PBE predicts that silver ferrite (Pna21) has a mass density of 5.77 g cm⁻³ and a cohesive energy per atom of 4.25 eV per atom. As measured, AgFeO2 (delafossite, R-3m) has a density of 6.39 g/cm³ (single crystal, Berman balance in toluene).
r2SCAN+U predicts that lithium iron oxide (Li2Fe3O5) (C2/m) has a highest magnetic moment on any atom of 3.98 Bohr magnetons.
r2SCAN+rVV10 gives aluminum chromium vanadium oxide (AlCr2VO6) (R3) a mass density of 4.91 g cm⁻³, an energy above the lowest-energy combination of other phases of 25 meV per atom and a cohesive energy per atom of 6.06 eV per atom.
HSE06+D3 gives zirconium disulfide (P-3m1) a net magnetic moment μ of 0.00 μB/atom.
r2SCAN predicts that GdCoP (I41md) has a highest magnetic moment on any atom of 7.08 Bohr magnetons, a saturation magnetization of 1.41 T, an absolute DOS spin polarization at E_F of 49 % and an energy of the lowest non-ferromagnetic order relative to the ferromagnetic state of -27 meV per magnetic atom.
r2SCAN with spin-orbit coupling predicts that CaBi2SeS3 (R3m) has a Rashba parameter at the conduction band minimum (r2SCAN) of 0.92 eV Å, a fraction of the CBM spin texture along a single axis (r2SCAN) of 50 %, an overall proportion of CBM spin polarization along one axis from r2SCAN of 50 % and a valley splitting at the valence band maximum (r2SCAN) of 0.000 meV.
PBEsol+DMFT at 600 K with J = 0.3 eV, paramagnetic predicts that manganese technetium oxide (MnTcO3) (R3c) (j: 0.3, double counting: following, kelvin: 600) has a theoretical paramagnetic-phase band gap from dynamical mean-field theory of 0.4 eV, a largest long-lived local moment along one axis in paramagnetic DMFT of 4.7 Bohr magnetons and a maximum instantaneous local moment along a single axis (DMFT) of 4.77 Bohr magnetons.
r2SCAN predicts that titanium iron arsenide (TiFeAs) (I4/mmm) has an atomic volume of 14.4 A^3/atom.
HSE06 gives cesium potassium niobium selenide (CsKNb2Se6) (Cm) a theoretical direct gap E_g^dir of 0.29 eV.
GW (G₀W₀@r2SCAN) gives vacancy-ordered double perovskite rubidium hexabromostannate (Fm-3m) a theoretical energy gap of 3.51 eV.
r2SCAN+D4 gives GaSe3S3Cl3 (P-1) a net magnetic moment μ of 0.00 μB/atom.
r2SCAN predicts that Ca2NF (R-3m) has a mass density of 3.07 g cm⁻³, an energy above the lowest-energy combination of other phases of -70 meV per atom and a cohesive energy per atom of 4.72 eV per atom.
r2SCAN predicts that VSiB (Pmmm) has a net magnetic moment μ of 0.00 μB/atom.
HSEsol predicts that RbAgBrCl2 (I4/m) has a mass density of 4.17 g cm⁻³.
HSE06 predicts that TlC7F (P3) has a theoretical direct gap E_g^dir of 0.15 eV.
r2SCAN gives YOs2B3 (Cmcm) a net magnetic moment μ of 0.00 μB/atom.